First-principles data

Within GGA-PBE, SnSi3C2Ge2 (No. 8) is found to have a minimum distance from Ge to its nearest neighbors of 2.496 Å and a first-shell Ge bond distance (max.) of 3.057 Å.